Calculations on Mg2PdH [#140] with DFT (PBE) yield a density ρ of 4.41 g/cm³, an E_hull (compound itself excluded from the hull) of 74 meV/atom, an E_coh of 2.62 eV per atom and a density of states at the Fermi level of 0.23 per eV per atom.

With r2SCAN+D4, we obtain for (SeCl3)(ClO4) [P-3] an average volume per atom of 20.5 Å^3/atom.

Calculations on SiPS [#35] with r2SCAN+rVV10 yield a magnetic moment per atom of 0.00 μ_B/atom.

Calculations on NiCoTe4 [#10] with r2SCAN+rVV10 yield a formation energy per atom of -0.22 eV per atom.

With r2SCAN meta-GGA, we obtain for Ba2LaTaO6 [#12] an average volume per atom of 16.2 Å^3/atom.

With r2SCAN meta-GGA, we obtain for Mn4Co3GaC [#129] a calculated energy gap of 0.00 eV.

Calculations on LiBa3Cu2P3 [#189] with HSE06 hybrid DFT yield a calculated direct band gap of 1.42 eV.

Experiment gives Li2CO3 (C2/c) a density of 2.11 g/cm³ (273 K). Calculations on zabuyelite (Li2CO3) [C2/c] with r2SCAN+rVV10 yield a density ρ of 2.16 g/cm³, an E_hull (compound itself excluded from the hull) of -236 meV/atom and an E_coh of 5.30 eV per atom.